{"compound": "Si(110) slab with H atoms on the remaining surface sites", "system": "band of the bend of SiH bonded to three Si (mixed with the rock of BH2 bonded to Si; 7 modes per cell) at the reacting site after the step BH3(g) → BH2* + H* (at two bonded surface atoms (bare Si and bare Si)), A_cell = 1.3 nm²", "method": "rev-vdW-DF2", "remark": "not checked against measurements; the product may have lower forms", "infrared intensity (per cell, field normal to the surface) [km/mol]": 2.8}
{"compound": "β-Si3N4(0001) with 6.0 NH2 and 6.0 NH per nm²", "system": "band of the C-H stretch of CH3 bonded to N (the 3rd highest in wavenumber of 4 such; one mode per cell) at the reacting site after the step N-H* + Hf(NEtMe)4 → N-Hf(NEtMe)3* + HNEtMe, 1.5 nm² cell", "method": "rev-vdW-DF2", "remark": "not checked against measurements; the product may have lower forms", "infrared intensity (per cell, field normal to the surface) [km/mol]": 39}